Calculated properties

compound & space group & system & functional & remark & result \\
\hline
(010)-oriented ordered Mg0.5Cd0.5O surface & #59 & 9.0 Å film & HSE06 & - & mean distance to the nearest neighbour 2.166 Å; distance between the film's outermost nuclei 6.871 Å; shortest distance between two atoms 2.100 Å \\
Mg6CrNiO8 & #123 & neutral Va_O (next to 1 Cr, 4 Mg and 1 Ni), 32-atom cell & r2SCAN+rVV10 & - & density of states within about 0.4 eV of the Fermi level 0.110 states/eV per atom; spin polarisation near the Fermi level -28.08 %; net spin moment of the cell 10.11 μB; largest spin moment on one atom 3.157 μB \\
La2RuZn3 & R-3m & neutral La-on-Ru antisite, 24-atom cell, from the pure elements & PBEsol & - & formation energy 0.96 eV \\
ordered Sc0.4Ga0.2Al0.4N & #160 & Cd_Al (site 2 of 2), 1 in 8 & PBEsol & doubtful: the moment doesn't fit the electron count, so bands are partly filled on this k-mesh & net spin moment of the cell 0.540 μB; largest spin moment on one atom 0.057 μB \\
BaRh2Si2 & P21/c & Co substituting for Rh (site 2 of 2), 12.5% Co & r2SCAN & - & lattice constant a 7.883 Å; lattice constant b 6.679 Å; lattice constant c 7.647 Å; mean distance from the doped site to its 4 nearest neighbours 2.259 Å; change in volume per atom -1.583 % \\
linzhiite (FeSi2) & - & Ni_Si, 1 in 16 & r2SCAN & - & substitution energy 0.29 eV \\
Rb2TiF5 & Immm & (010) surface, 15.8 Å film & r2SCAN & - & mean distance to the nearest neighbour 2.146 Å; distance between the film's outermost nuclei 14.81 Å; shortest distance between two atoms 1.884 Å \\
Pt9Zn2Sn & #123 & neutral C_i, 24-atom cell, from the pure elements & r2SCAN+SOC & doubtful: it includes the strain energy of another functional's geometry & formation energy 2.44 eV \\
Au2InSn3 & #187 & Al_Sn (site 4 of 4), 1 in 18 & LDA & doubtful & density of states within about 0.4 eV of the Fermi level 0.456 states/eV per atom \\
In2MnZnF6 & #225 & Fe_Mn, 1 in 4 & r2SCAN & - & net spin moment of the cell 19 μB; largest spin moment on one atom 4.424 μB \\
WSSe & #62 & neutral Va_S, 24-atom cell, from the pure elements & LDA & doubtful: it includes the strain energy of another functional's geometry & formation energy 3.84 eV \\
(110)-oriented V2MoPd surface & #123 & 4.3 Å film & vdW-DF3-opt2 & - & density of states within about 0.2 eV of the Fermi level 1.261 states/eV per atom \\
LiSnS2 & #166 & - & rVV10 & doubtful: it includes the strain energy of another functional's geometry & formation energy -0.86 eV/atom \\
NaO2Br & #14 & - & HSE06 & - & lattice constant a 4.397 Å; lattice constant b 11.30 Å; lattice constant c 6.508 Å; density 3.119 g/cm³; mean distance to the nearest neighbour 1.884 Å; β of the conventional cell 117.3 ° \\
In2Al3P2As3 & C2 & (100) surface, 4.5 Å film & PET-OMAD-S (machine-learned potential) & - & surface energy 1.05 J/m2 \\
Ta2Ru3IrAl2 & #99 & neutral Va_Ta (8-fold site), 32-atom cell & r2SCAN & - & mean outward shift of the defect site's first shell of neighbours 0.009 Å; largest shift of a host atom 0.126 Å \\
MgInBi & #62 & - & v2-sregTM & doubtful & density of states within about 0.4 eV of the Fermi level 0.220 states/eV per atom \\
Zr5Fe4Rh & P4/mmm & (101) surface, 12.4 Å film & HSE06 & doubtful: it includes the strain energy of another functional's geometry & surface energy 1.77 J/m2 \\
Fe3CoPt4Ni6 & #6 & - & EAM (force field) & - & volume 12.0 Å³/atom \\
(11-20)-oriented LaSF surface & #187 & 8.2 Å film & r2SCAN & - & ionization energy 5.49 eV \\
Ta3Mo3Al2C4 & #164 & neutral Va_Ta (3-fold site), 48-atom cell & HSE06 & doubtful: the cells may differ in a second way, such as a distortion that only some of them made, so their differences needn't come from the stated change & density of states within about 0.4 eV of the Fermi level 0.326 states/eV per atom \\
InPb2I5 & Fmmm & Zn substituting for In, 1 in 4 & r2SCAN & - & net spin moment of the cell 1 μB; largest spin moment on one atom 0.590 μB \\
Cs2Ba3Cu2Sb2S10 & #2 & Sn_Sb, 1 in 4 & M05-2X & - & net spin moment of the cell 1 μB; largest spin moment on one atom 0.210 μB \\
(100)-oriented ordered CaS0.8Se0.2 surface & #12 & 11.6 Å film & r2SCAN & - & ionization energy 3.85 eV \\
TaV2Fe3 & #123 & neutral Va_Ta, 24-atom cell, from the pure elements & r2SCAN & doubtful: the cells may be in different spin or electronic states, so their differences needn't come from the stated change & formation energy 1.55 eV \\
(101)-oriented ordered LaGa0.8Al0.2 surface & #123 & 7.3 Å film & HSE06 & doubtful: it includes the strain energy of another functional's geometry & surface energy 1.02 J/m2 \\
Y5ScN6 & C2/m & Hf substituting for Y (site 3 of 3), 1 in 15 & PET-OMAD-S (machine-learned potential) & - & substitution energy -0.86 eV \\
Bi2SSeTe & #12 & - & r2SCAN+D3(BJ) & - & formation energy -0.40 eV/atom \\
Hf5Co2Pt & #69 & - & PBEsol & - & density of states within about 0.4 eV of the Fermi level 1.061 states/eV per atom \\
(11-20)-oriented CoPtNi3 surface & #160 & 6.4 Å film & HSEsol & - & density of states within about 0.2 eV of the Fermi level 0.214 states/eV per atom; spin polarisation near the Fermi level 21.49 %; largest spin moment on one atom 2.222 μB \\
MoN & #194 & Ga_Mo (site 1 of 2), 1 in 16 & r2SCAN+SOC & doubtful: it includes the strain energy of another functional's geometry & substitution energy 2.07 eV \\
(11-20)-oriented BaPdP surface & #187 & 6.2 Å film & optB88-vdW & doubtful: it includes the strain energy of another functional's geometry & surface energy 0.94 J/m2 \\